crystal & system & theory & remark & Bader charge on In in the ground state [e] & Bader charge on In in the core-hole state, including the charge of the hole [e] & peak-to-peak variation of the initial-state indium 3d5/2 shift among like atoms [eV] \\
\hline
hydroxylated (111)-oriented slab of bixbyite In2O3 with 3.4 bridged OH groups per nm² & surface In atom (bonded to 5 O, and to F of the adsorbate; 1.4 Å below the adsorbate-free surface's top heavy atom; one of 2 alike) beside reacted MoF6 (split into F5MoO (with O from the slab, on In) and F (on In)), 0.56 nm⁻² coverage & r²SCAN on r²SCAN+rVV10 geometries & other products may be lower & 1.99 & 2.43 & 0.25 \\